Simulation summary

Q: What does HSE06 on r2SCAN geometries give for an O atom (bonded to 2 In and 1 Ga; 3.14 Å from the defect) at interstitial H (charge +1; as a hydroxyl; nearest metals In at 2.5 Å, In at 2.6 Å, In at 2.8 Å, Ga at 2.8 Å and In at 3.1 Å) in In-Ga-O in the amorphous phase (In:Ga at. ratio 2:1) (remark: such values missed their lab check; a learned potential made the glass)?
A: The quadrupole coupling C_Q of ¹⁷O is 4.15 MHz.

Task: estimate the LAK on r2SCAN geometries result for an O atom (bonded to 4 In at 2.07 to 2.37 Å) in In-Zn-O in the amorphous phase (In:Zn at. ratio 5:1) (defect-free, melt-quenched sample 4) (remark: such values missed their lab check; a learned potential made the glass).
Answer: quadrupole coupling C_Q of ¹⁷O 2.13 MHz

Task: estimate the r2SCAN result for an O atom (bonded to 2 In and 2 Ga; to 1 In and 2 Ga without the defect; 2.62 Å from the defect) at an O vacancy with one H 2.6 Å away (charge -1; as H on metal; the missing O was bonded to 1 In and 2 Ga; the metals nearest to the vacant site are Ga at 1.4 Å, In at 1.9 Å, Ga at 2.1 Å, Zn at 3.1 Å and Ga at 3.4 Å) in amorphous In-Ga-Zn-O (In:Ga:Zn = 1:4:1) (remark: such values missed their lab check; a learned potential made the glass; metals trap two of the electrons, and in HSE06 such forms are almost never as stable as charge +1).
Answer: quadrupole coupling C_Q of ¹⁷O 3.95 MHz and field-gradient asymmetry η 0.84

Q: What does LAK on r2SCAN geometries give for an O atom (bonded to 2 Ga and 1 Zn at 1.84 to 2.16 Å) in Ga-Zn-O in the amorphous phase (Ga:Zn at. ratio 5:1) (defect-free, melt-quenched sample 7) (remark: such values missed their lab check; a learned potential made the glass)?
A: The quadrupole coupling C_Q of ¹⁷O is 5.47 MHz.

Task: estimate the LAK on r2SCAN geometries result for an O atom (bonded to 4 Zn; 3.03 Å from the defect) at interstitial H (charge -1; as a hydroxyl; nearest metals Zn at 2.2 Å, Zn at 2.5 Å, Zn at 2.6 Å, In at 2.8 Å and In at 2.9 Å) in In-Zn-O in the amorphous phase (In:Zn at. ratio 1:2) (remark: such values missed their lab check; a learned potential made the glass; it may ionize in a larger cell; metals trap two of the electrons, and in HSE06 such forms are almost never as stable as charge +1).
Answer: quadrupole coupling C_Q of ¹⁷O 1.64 MHz

Q: What does r2SCAN give for an O atom (bonded to 2 In, 1 Ga and 1 Zn; 2.83 Å from the defect) at an O vacancy holding one H (charge +1; as H on metal; the missing O was bonded to 3 In; nearest metals In at 2.1 Å, In at 2.2 Å, In at 2.6 Å, Ga at 2.7 Å and Ga at 3.2 Å) in amorphous In-Ga-Zn-O (In:Ga:Zn = 2:1:3) (remark: such values missed their lab check; a learned potential made the glass; the sign means little, as η is near 1)?
A: The quadrupole coupling C_Q of ¹⁷O is -1.47 MHz and the field-gradient asymmetry η is 0.96.

Q: What does HSE06 on r2SCAN geometries give for an O atom (bonded to 1 In and 2 Ga; 3.60 Å from the defect) at interstitial H (charge -1; as H on metal; nearest metals Ga at 1.6 Å, Ga at 1.8 Å, Ga at 2.9 Å, Ga at 3.1 Å and In at 3.2 Å) in In-Ga-O in the amorphous phase (In:Ga at. ratio 1:2) (remark: such values missed their lab check; a learned potential made the glass; usually not the lowest form at this charge; includes a lasting rearrangement of the glass)?
A: The quadrupole coupling C_Q of ¹⁷O is 5.52 MHz.

Q: What does LAK on r2SCAN geometries give for an O atom (bonded to 2 In and 1 Ga; 3.69 Å from the defect) at interstitial H (charge +1; as a hydroxyl; nearest metals Ga at 2.3 Å, Ga at 2.6 Å, In at 2.6 Å, In at 3.0 Å and Ga at 3.0 Å) in amorphous In-Ga-Zn oxide (In:Ga:Zn = 2:3:1) (remark: such values missed their lab check; a learned potential made the glass)?
A: The quadrupole coupling C_Q of ¹⁷O is 5.10 MHz.

Task: estimate the HSE06 on r2SCAN geometries result for an O atom (bonded to 2 In and 1 Ga; 2.57 Å from the defect) at interstitial H (charge -1; as a hydroxyl; nearest metals In at 2.6 Å, In at 2.7 Å, In at 2.7 Å, In at 3.0 Å and In at 3.1 Å) in amorphous In-Ga-Zn-O (In:Ga:Zn = 4:1:1) (remark: such values missed their lab check; a learned potential made the glass; it may ionize in a larger cell; metals trap two of the electrons, and in HSE06 such forms are almost never as stable as charge +1).
Answer: quadrupole coupling C_Q of ¹⁷O 5.42 MHz

Q: What does r2SCAN give for an O atom (bonded to 2 In and 2 Zn; 2.91 Å from the defect) at an O vacancy holding one H (charge +1; as H on metal; the missing O was bonded to 3 In and 1 Zn; nearest metals Zn at 1.8 Å, In at 2.2 Å, In at 2.3 Å, In at 2.8 Å and In at 2.9 Å) in amorphous In-Zn oxide (In:Zn = 1:1) (remark: such values missed their lab check; a learned potential made the glass; the sign means little, as η is near 1)?
A: The quadrupole coupling C_Q of ¹⁷O is 3.30 MHz and the field-gradient asymmetry η is 0.92.

Task: estimate the LAK on r2SCAN geometries result for an O atom (bonded to 1 Ga and 2 Zn at 1.80 to 1.95 Å) in Ga-Zn-O in the amorphous phase (Ga:Zn at. ratio 2:1) (defect-free, melt-quenched sample 8) (remark: such values missed their lab check; a learned potential made the glass).
Answer: quadrupole coupling C_Q of ¹⁷O 4.44 MHz

Q: What does r2SCAN give for an O atom (bonded to 3 Ga; 3.98 Å from the defect) at interstitial H (charge +1; as a hydroxyl; nearest metals Zn at 2.4 Å, Ga at 2.5 Å, Zn at 2.6 Å, Ga at 2.6 Å and Zn at 2.8 Å) in amorphous Ga-Zn oxide (Ga:Zn = 1:5) (remark: such values missed their lab check; a learned potential made the glass)?
A: The quadrupole coupling C_Q of ¹⁷O is 4.36 MHz and the field-gradient asymmetry η is 0.44.